Pt₅Zn₆ (Immm) by r2SCAN meta-GGA => incompressibility 163 GPa